First-principles data

At the r²SCAN level, an O atom (of a hydroxyl; neighbours Zn at 1.91 Å (which has 4 O), In at 2.26 Å (4 O); H at 0.977 Å; 0.98 Å from the defect) at interstitial H (charge -1; as a hydroxyl; nearest metals Zn at 2.3 Å, Ga at 2.3 Å, In at 2.6 Å, In at 2.8 Å and In at 2.8 Å) in amorphous InGaZnO4 of low density (4.75 g/cm³) (remark: such values missed their lab check; a learned potential made the glass; it may ionize in a larger cell; metals trap two of the electrons, and in HSE06 such forms are almost never as stable as charge +1; includes a lasting rearrangement of the glass) shows a nuclear quadrupole coupling constant C_Q of ¹⁷O of -5.27 MHz and a η (EFG) of 0.84.
At the r2SCAN on HSE06 geometries level, a nearest-neighbor Vac_Si–O_C pair in 3C-SiC (space group F-43m) (3C polytype, charge -1, spin 1/2, about Cs symmetry, nucleus: Si with 4 C at 1.83 to 1.91 Å, 1.83 Å from the atom with the most spin) (remark: the isotropic part lacks core polarization) shows a ²⁹Si Fermi contact term of 28.7 MHz and a ²⁹Si anisotropic hyperfine parameter b (with A∥ = a + 2b) of 0.52 MHz.
At the PBEsol at r2SCAN's lattice level, B on Si's site next to Ga on Si's site in α-quartz SiO2 (space group P3221) (charge -1, C1 symmetry, local vibrational mode: the only one, in a phonon gap) (remark: its lab check passed, but had no case like this; may lie within the host's longitudinal optical band) shows a vibrational frequency in the harmonic approximation of 874 cm⁻¹.
At the ωB97X-D3(BJ) level, gaseous iPr-amd (name: the neutral radical of the N,N'-diisopropylacetamidinato ligand) shows a vibrational zero-point energy of 6.600 eV.
At the LAK ΔSCF on r2SCAN geometries level, a Ga atom (neighbours O at 1.83, 1.89, 2.01 and 2.16 Å; H at 1.58 Å; nearest metal In at 2.90 Å; 1.58 Å from the defect) at an O vacancy holding one H (charge +1; as H on metal; the missing O was bonded to 1 Ga and 3 Zn; nearest metals Ga at 1.7 Å, Zn at 1.9 Å, Zn at 2.5 Å, Zn at 2.6 Å and Zn at 3.2 Å) in amorphous In-Ga-Zn oxide (In:Ga:Zn = 1:1:4) (remark: not checked against measurements; a learned potential made the glass; includes a lasting rearrangement of the glass; without the cell's charged background, about 0.2 eV higher per unit of positive charge) shows a Ga 2p core-level binding energy shift relative to the Ga average in the defect-free film of 0.21 eV.
At the r2SCAN+rVV10 level, the reaction RuO4 → RuO3* + O* on clean Ru(0001) surface (1.01 nm² cell) (remark: other bonds change too) shows a Bader partial charge on the reacting O atom in the transition-state structure of -0.95 e.
According to ωB97M(2)//PBE0-D3(BJ), the gas-phase reaction SiMe3(NEt2) + H2O → SiMe3(OH) + HNEt2 (remark: not checked against measurements) has a reaction enthalpy ΔH_r at T = 298 K of -48.7 kJ mol⁻¹.
At the LC-ωPBE-D3(BJ)/SMD//B3LYP-D4 level, the aqueous cleavage of the Si-O bond of Si(OH)3-OSi(OH)3 (a cluster model of SiO2) by H2O2 (keeping its O-O bond) (3 further explicit waters, etchant at 1 mol/L, associative path) (remark: this method missed its lab check) shows a Gibbs free energy of the reactant complex relative to the separated reactants at 25 °C of 12.3 kJ mol⁻¹, a relative Gibbs energy of TS1 (Si-O bond forming and H transfer, 25 °C, separated reactants taken as zero) of 74.8 kJ mol⁻¹, a G(first intermediate, adduct) − G(separated reactants) at 25 °C of 71.5 kJ mol⁻¹, a TS2 free energy referenced to the free reactants (H-transfer step, T = 25 °C) of 75.3 kJ mol⁻¹, a Gibbs free energy of the second intermediate (adduct) relative to the separated reactants at 25 °C of 78.2 kJ mol⁻¹ and a ΔG(TS3, Si–O cleavage) vs. separated reactants at 25 °C of 80.9 kJ mol⁻¹.
According to RPBE-D3//r2SCAN+rVV10, SiH2I2 adsorbed on Cl-terminated Si(100)-(2×1) with one Cl per dimer atom (coverage 0.85 per nm², reacted: split into SiH2ClI (with Cl from the surface, unbound) and I (on Si), 1 I-Si bond opened) (remark: not checked against measurements; other products may be lower) has an adsorption energy of the reacted state relative to the gas-phase molecule (negative if exothermic) of -0.43 eV.
At the ωB97M-V//r2SCAN+rVV10 level, the reaction Ga(CH3)3* → Ga(CH3)3(g) at the added Ga atom (originally bonded to 6 F) on GaF3(01-12) with one added GaF3 unit (2.01 nm² cell) (remark: not checked against measurements; a state may be metastable) shows a desorption energy of the volatile etch product of 2.03 eV.
According to r2SCAN on rescaled PBEsol geometries, a free-standing 0.59 nm diameter [100] nanowire of Co (space group Fm-3m) (9 atoms per repeat) (remark: not checked against measurements) has a formation energy per atom relative to the parent bulk crystal at 0 K of 1.284 eV per atom and an energy relative to bulk, normalised to the nominal surface area (T = 0 K) of 2.82 J/m^2.
At the ωB97M-V//ωB97X-D3(BJ) level, the gas-phase dissociative electron attachment e⁻ + Et2S → CH3CHSCH2CH3 + H⁻ (parent molecule: diethyl sulfide) (remark: not checked against measurements) shows a thermodynamic energy threshold E_thr at 0 K of 3.13 eV.
At the detailed balance with unit sticking on rev-vdW-DF2 level, surface-bound Al(C2H5)I2 on aluminum-terminated θ-CuAl2(001) (remark: this method missed its lab check on binding energies) shows a log10 k_des(200 °C) in s⁻¹ of -2.8, a log10 k_des(300 °C) in s⁻¹ of 0.7 and a log10 k_des(400 °C) in s⁻¹ of 3.2.
At the HSE06-D3(BJ)//r2SCAN+rVV10 level, the reaction Mg* + 2 Hacnac(g) → Mg vacancy holding 2 H + Mg(acnac)2(g) (acnac = 4-iminopent-2-en-2-olate) at a top Mg atom (originally bonded to 5 O) on bare MgO(100) (1.41 nm² cell) (remark: r2SCAN+rVV10 missed its lab check on which materials etch) shows an overall reaction energy per removed atom of 0.79 eV.
According to r2SCAN ΔSCF on r2SCAN+rVV10 geometries, an N atom (in NH2; bonded to 2 H, and to O of the surface; accepting an H bond from O) of reacted NH (turned into NH2 (with H from the slab, on O)) on a-Al2O3 (7.2 OH/nm²) (coverage 0.90 per nm²) (remark: one small patch, and a learned potential made the glass; the surface is metastable, as it has a lower form; other products may be lower) has a N 1s BE (vs. E_vac of the adsorbate-free surface, one-point calibration to experiment) of 405.97 eV.
According to ωB97M-V/SMD//B3LYP-D4, the aqueous cleavage of the Si-O bond of SiH2(SiH3)-OH (a cluster model of silicon) by HF2⁻ (3 further explicit waters, etchant at 1 mol/L, associative path) (remark: this method missed its lab check) has a ΔE_el(separated reactants → reactant complex) of -33.9 kJ mol⁻¹, an electronic energy of TS1 (Si–F bond formation) relative to the isolated reactants of -9.0 kJ mol⁻¹, an electronic energy of INT (adduct) relative to infinitely separated reactants of -29.6 kJ mol⁻¹, an electronic energy of the second transition state (Si–O bond breaking with 2 hydrogen transfers) with respect to the isolated reactants of -9.5 kJ mol⁻¹ and a relative electronic energy of the product complex (separated reactants set to zero) of -70.1 kJ mol⁻¹.
According to transition-state theory on RPBE with PBEsol's prefactor, a single Ir adatom on Rh(110) (remark: the same calculation in r2SCAN+rVV10 missed its lab check on barriers; functionals disagree on its spin; the prefactor is assumed, and may be tenfold off) has a rate constant k_ex(25 °C) per path for exchange with a surface atom of 2.1 s⁻¹, a rate constant k_ex(100 °C) per path for exchange with a surface atom of 500 s⁻¹, a rate constant k_ex(250 °C) per path for exchange with a surface atom of 250000 s⁻¹ and a rate constant k_ex(400 °C) per path for exchange with a surface atom of 7.9e+06 s⁻¹.
At the GGA-PBEsol level, Ir_2 on β-Mo2N-structured tetragonal W2N(001), bare surface (lowest form found, including any reaction with the surface) (remark: the same calculation in r2SCAN+rVV10 missed its lab check; it reacts with the surface, and a lower structure may well be missing; the surface is metastable, as it has a lower form) shows a cluster binding energy per atom vs. separated adatoms on the surface (positive = bound) of 0.05 eV, an E/atom above the bulk metal of 0.05 eV and an average binding energy per atom of the supported cluster, free-atom reference (positive = bound) of 8.32 eV.
According to transition-state theory on PBE0-D3(BJ), the gas-phase reaction InMe2(iPr) → InHMe2 + propene (remark: not checked against measurements) has a log10 of the first-order rate coefficient at the high-pressure limit, in s⁻¹, at 200 °C of -4.1, a log10 of the first-order rate coefficient at the high-pressure limit, in s⁻¹, at 300 °C of -1.2 and a log10 of the first-order rate coefficient at the high-pressure limit, in s⁻¹, at 400 °C of 0.8.
According to PBE0-D3(BJ), the gas-phase reaction NbHCl4 → NbCl4 + H has a R(Nb-H_LG) in the reactant, LG = leaving group of 1.706 Å, a total Mayer-Wiberg bond order to the leaving ligand of 0.84, a reciprocal of the compliance constant of the bond that breaks of 216 N/m, a sum of Bader atomic charges over the leaving ligand in the reactant of -0.27 e and an electronic dissociation energy to unrelaxed fragments of 231 kJ mol⁻¹.
At the r2SCAN+rVV10 level, Pca2₁ ZrO2 with 18.8% Fe on cation sites, compensated by vacancies on 4.69% of O sites (stress-free, one quasi-random Zr26Fe6O61 cell) shows an effective number of nearest neighbors of Fe of 5.1, an average bond distance of Fe to its bonded neighbors of 2.004 Å, an effective number of nearest neighbors of Zr of 6.5, an average bond distance of Zr to its bonded neighbors of 2.134 Å, an effective number of nearest neighbors of O of 3.3 and an average bond distance of O to its bonded neighbors of 2.109 Å.
According to GGA-PBEsol, orthorhombic Sn2 Ta1 (space group Fddd) (r2SCAN structure, axes a < b < c) has a ρ₀λ product along a (constant mean free path approximation) of 18.6 ×10⁻¹⁶ Ω m², a (ρ₀λ)_b, constant mean free path of 14.9 ×10⁻¹⁶ Ω m², a resistivity–mean free path product for transport along c, constant-λ approximation of 23.0 ×10⁻¹⁶ Ω m² and a ρλ (constant λ, from direction-averaged σ) of 18.3 ×10⁻¹⁶ Ω m².
According to B2GP-PLYP-D3(BJ)//ωB97X-D3(BJ), gaseous TiClI (name: chloroiodotitanium) (remark: not checked against measurements; a ground state's spin is unsure; probably a little low, as the bonds to iodine come out too short) has a vertical detachment energy of the anion of 1.54 eV.
According to B3LYP-D4/C-PCM, the first transition state in the aqueous cleavage of the Ge-O bond of GeH3-OH by H2O2 (keeping its O-O bond) (3 further explicit waters, etchant at 1 mol/L, associative path; at this point: Ge-O forms and 4 H transfers) has a germanium–oxygen separation along the bond to the leaving group of 1.995 Å, a magnitude of the imaginary wavenumber of 287 cm⁻¹, an interatomic distance r(Ge-O) for the developing bond of 2.096 Å and an angle between the forming bond and the leaving-group bond of 170 °.
At the HSE06 + transition-state theory with r2SCAN prefactors level, oxygen vacancy in amorphous In–Ga–Zn–O (In:Ga:Zn = 3:1:2) (168-atom sample no. 1) (remark: a learned potential made the glass; not checked against measurements; corrected for the glass's own relaxation) shows an activation energy of diffusion for the defect in the +2 charge state, 100–400 °C of 1.34 eV and a log10 of the diffusion prefactor in cm²/s (charge +2, 100 to 400 °C) of -1.2.
According to r²SCAN, Al_Ni at the NiAl(110)/α-quartz SiO2(0001) coincidence interface with O-terminated SiO2 (one antisite atom per 1.74 nm², matched at 15:8 surface cells, rotated by 30°, SiO2 strained by 2.9% and 0.8%) (remark: this method missed its lab check; an idealized interface, with no sites tried inside the SiO2; the partner has distorted; the conductor would break within itself first; the fracture surfaces are metastable; the bare oxygen-rich face may have a lower form) has a ΔW_sep per antisite (Rice–Wang), antisite on the NiAl fracture surface, negative if embrittling of -0.44 eV and a change in the work of separation per unit area, antisite atom on the NiAl fracture surface of -0.04 J/m^2.
According to PBE0-D3(BJ)//ωB97X-D3(BJ), the reaction SiF(NH2)(g) + e⁻ → Si(NH2)⁻(g) + F(g) (remark: not checked against measurements; a ground state's spin is unsure) has a thermodynamic energy threshold E_thr at 0 K of 6.01 eV.
According to RPBE at r2SCAN's lattice, a nearest-neighbor Mg_Si–Hf_Si pair in beta-Si3N4 (charge 0, C1 symmetry, local vibrational mode: the 3rd highest of 4, mostly of atoms other than the defect's Mg, in a phonon gap) (remark: its lab check passed, but had no case like this) has a vibrational frequency in the harmonic approximation of 781 cm⁻¹.
At the r2SCAN on r2SCAN+rVV10 geometries level, intact adsorbed AlMe3 on uncovered, distorted (100) face of TaN in its cubic phase (coverage 0.65 per nm²) (remark: the thin slab distorts; the surface is metastable, as it has a lower form) shows a WF after adsorption of 3.16 eV.
At the PBE0-D3(BJ)//ωB97X-D3(BJ) level, the gas-phase dissociative electron attachment e⁻ + CF2Br2 → CFBr2 + F⁻ (remark: not checked against measurements) shows a thermodynamic energy threshold E_thr at 0 K of 1.47 eV.
At the r2SCAN ΔSCF on HSE06 geometries level, an O atom (bonded to 2 Si at 1.65 to 1.66 Å with an angle of 148°; 1.7 Å from the defect's centre; 0.1 Å into the Si0.75Ge0.25 from the Si0.75Ge0.25/SiO2 interface at the channel's upper face) at a Si dangling bond (backed by one Ge, one O and one Si) (charge 0; spin moment 1 μB; 0.6 Å into the Si0.75Ge0.25 from the Si0.75Ge0.25/SiO2 interface at the channel's upper face) in a stack of HfO2/SiO2/strained-Si0.75Ge0.25(001) stack (Si in-plane lattice parameter) (remark: atoms' shifts narrowly missed their lab check; one small model of the interface; the alloy is an ordered stand-in; the mean of any spin-split line) shows a change in the same atom's O 1s binding energy on introducing the defect of -0.15 eV.
At the r2SCAN+rVV10 level, the reaction Si-C + NH3 → Si-NH2 + H-C of one molecule with one Si-C bond in a-SiOC (9 at.% C, H-free, Si42C10O64 supercell) (at one 1.97 Å bond picked as typical, with the attacked Si bonded to 3 O and 1 C, and the leaving C to 4 Si at angles of 100°, 110° and 111° to the bond, in the product) (remark: the glass is a bond-switching model; other bonds change too) shows an internuclear distance r between the attacked silicon and the leaving carbon of 4.21 Å, an interatomic distance from the attacked Si center to the N of the reacting molecule of 1.77 Å, a N(molecule)–H(transferred) distance of 4.11 Å and an interatomic distance between the departing C and the migrating H of 1.10 Å.